At the PBE level, orthorhombic FeNiSi (iron nickel silicide) (space group Cmcm) (remark: not the ground state) shows a density of states within about 0.4 eV of the Fermi level of 0.787 states/eV per atom, a spin polarisation near the Fermi level of -39.62 % and a largest spin moment on one atom of 1.641 μB.
At the PBEsol level, AgCuIn4 (space group Cmme) shows a density of states within about 0.4 eV of the Fermi level of 0.351 states/eV per atom.
At the rev-vdW-DF2 level, a neutral V$_{\mathrm{Mo}}$ center (site 1 of 3) in orthorhombic TiMo$_{3}$S$_{4}$Se$_{4}$ (space group Pmm2) (24-atom cell) shows a density of states within about 0.4 eV of the Fermi level of 0.186 states/eV per atom.
At the PBEsol level, a Bi$_{\mathrm{Ge}}$ center in orthorhombic Pd$_{2}$SiGe (space group Pmc2$_{1}$) (25% Bi) shows a density of states within about 0.4 eV of the Fermi level of 0.317 states/eV per atom.
According to PBEsol, orthorhombic TaNiB$_{2}$ (tantalum nickel boride) (space group Pnma) has a density of states within about 0.4 eV of the Fermi level of 0.327 states/eV per atom.
At the PBEsol level, a Si$_{\mathrm{Al}}$ center in tetragonal intermetallic CoCuAl$_{2}$ (space group P4/mmm) (1 in 16) (remark: doubtful: the cells may be in different spin or electronic states, so their differences needn't come from the stated change) shows a density of states within about 0.4 eV of the Fermi level of 0.400 states/eV per atom, a spin polarisation near the Fermi level of -2.96 %, a net spin moment of the cell of 3.029 μB and a largest spin moment on one atom of 0.428 μB.
According to optB88-vdW, tetragonal HfZr$_{2}$Ti$_{2}$N$_{5}$ (hafnium zirconium titanium nitride) (space group I4/mmm) has a density of states within about 0.4 eV of the Fermi level of 0.410 states/eV per atom.
According to PBE, Re2SbS2 (space group P21/m) has a density of states within about 0.4 eV of the Fermi level of 0.504 states/eV per atom.